Simulation summary

According to r2SCAN meta-GGA, Na2HI (space group P4/nmm) has a formation energy of -0.9 eV/atom.
At the r2SCAN+rVV10 level, Ba2RhPdBi4 (space group Amm2) shows a formation energy of -0.7 eV/atom.
According to r2SCAN meta-GGA, LiMgInO₃ (space group Imm2) has a formation energy of -2.3 eV/atom.
At the r2SCAN+rVV10 level, RhAsS₄ (space group C2/m) shows a formation energy of -0.4 eV/atom.
At the r2SCAN+rVV10 level, In₃SbSe₆ (space group P2₁/m) shows a formation energy of -0.5 eV/atom.
According to r2SCAN meta-GGA, NaLi₂Bi (space group Fm-3m) has a formation energy of -0.6 eV/atom.
At the r2SCAN meta-GGA level, SrCa2GaO (space group P4/mmm) shows a formation energy of -1.5 eV/atom.
At the r2SCAN+rVV10 level, La4PtPS2 (space group P2/m) shows a formation energy of -1.9 eV/atom.
According to r2SCAN meta-GGA, Cs₃RbTc₂O₈ (space group C2/m) has a formation energy of -1.9 eV/atom.
At the r2SCAN meta-GGA level, SrCaLa₂Ir (space group P4/mmm) shows a formation energy of -0.4 eV/atom.
At the r2SCAN+rVV10 level, NaGaGeTe₃ (space group Cmcm) shows a formation energy of -0.4 eV/atom.
According to r2SCAN meta-GGA, AuZn₂Sn₄ (space group R-3m) has a formation energy of 0.0 eV/atom.
According to r2SCAN meta-GGA, Hf₃Ti₂Al (space group Cmmm) has a formation energy of -0.1 eV/atom.
At the r2SCAN meta-GGA level, ZrCo₃ (space group R-3m) shows a formation energy of -0.2 eV/atom.
According to r2SCAN meta-GGA, HfZr3Ru4 (space group Pmmm) has a formation energy of -0.8 eV/atom.
At the r2SCAN meta-GGA level, ZnSnP₄O₁₂ (space group C2/c) shows a formation energy of -2.1 eV/atom.
According to r2SCAN meta-GGA, Ta6Rh5Pd (space group Immm) has a formation energy of -0.5 eV/atom.
According to r2SCAN+rVV10, Cs₂TeO₃ (space group P321) has a formation energy of -1.7 eV/atom.
At the r2SCAN+rVV10 level, C₁₈H₄N₂O₄ (space group P2₁/c) shows a formation energy of 0.0 eV/atom.
At the r2SCAN meta-GGA level, La2Ni4SnSb3 (space group P-4m2) shows a formation energy of -0.7 eV/atom.
At the r2SCAN+rVV10 level, BaSrPI (space group R3m) shows a formation energy of -1.7 eV/atom.
At the r2SCAN+rVV10 level, Cs4SrCl6 (space group R-3c) shows a formation energy of -2.5 eV/atom.
According to r2SCAN meta-GGA, Ba₃Al₂Si₄ (space group C2/m) has a formation energy of -0.4 eV/atom.
According to r2SCAN meta-GGA, Sc₂RhSi₂ (space group P4/mbm) has a formation energy of -1.0 eV/atom.
According to r2SCAN meta-GGA, Y₂RhB₆ (space group Pbam) has a formation energy of -0.7 eV/atom.
According to r2SCAN meta-GGA, Ir2CuZn (space group C2/m) has a formation energy of -0.1 eV/atom.
At the r2SCAN meta-GGA level, Ce₃Pb₂Sn₅ (space group Cmmm) shows a formation energy of -0.6 eV/atom.
At the r2SCAN meta-GGA level, Ba₂AlO₃F (space group P4/nmm) shows a formation energy of -3.3 eV/atom.
According to r2SCAN meta-GGA, Cr2OSe (space group P21/m) has a formation energy of -1.2 eV/atom.
At the r2SCAN meta-GGA level, MoFeB (space group Pnma) shows a formation energy of -0.3 eV/atom.
At the r2SCAN meta-GGA level, Hf₄NiPt (space group I422) shows a formation energy of -0.6 eV/atom.
At the r2SCAN meta-GGA level, Ni₆Ge₂P (space group P-62m) shows a formation energy of -0.4 eV/atom.